Compound	Case	Theory	Remark	Result
bare α-Al$_2$O$_3$ (0001) substrate	F atom (bonded to Al of the surface; 2.3 Å above the adsorbate-free surface's top heavy atom) of reacted WF6 (split into F4W (on Al and O) and 2 × F (on Al)), at a coverage of 0.73/nm²	r2SCAN+rVV10	other products may be lower	interatomic distance of the F-Al bond (adsorbate to substrate) 1.65 angstrom
bare (110) face of RuAl	F atom (bonded to Al and Ru of the surface; one of 2 alike) of reacted SF6 (split into F3S (on Ru), 2 × F (on Al and Ru) and F (on Al)), at a coverage of 1.00/nm²	r2SCAN+rVV10	other products may be lower	interatomic distance of the F-Al bond (adsorbate to substrate) 1.75 angstrom; interatomic distance of the F-Ru bond (adsorbate to substrate) 2.30 angstrom; Δz above the uppermost heavy atom of the adsorbate-free surface 1.5 angstrom